Computed values

Crystal  Case  Method  Remark  E_rel of the parent bulk at equal strain (ref. unstrained bulk m-phase, P21/c) [meV per cation]
substrate-free film comprising 5 (111) cation planes of the cubic ZrO2 crystal (P-43m)  at +1.5% biaxial strain, bare, held to its symmetry  PBEsol on r²SCAN+rVV10 geometries  not checked against measurements  116.7
substrate-free ultrathin HfO2 film (polar orthorhombic Pmn21 parent phase, (011) orientation, 5 cation layers)  hkl for a 3.4 × 5.1 × 3.8 Å cell, ε_biax = +1.5%, bare  one-shot HSE06 on r²SCAN+rVV10 orbitals and geometries  not checked against measurements  148.0
polar o-phase (Pca21) Hf0.5Zr0.5O2 (101) film with 8 layers of metal ions and vacuum on both sides  polar axis c, Hf and Zr in alternate planes, at -3% biaxial strain, bare, faces named by its polarization as cut  r²SCAN on r²SCAN+rVV10 geometries  not checked against measurements  145.3